Calculated properties

Sc4BiTe3 (space group No. 194) by r2SCAN+rVV10 → formation energy -1.24 eV/atom